Calculations on the (001) face of AgInMg2S4 (space group I-42m, #121) (outermost layer half a plane of Mg, subsurface 2 S) with r2SCAN meta-GGA yield an isotropic part of the surface stress tensor (positive for tension) of -0.3 N/m.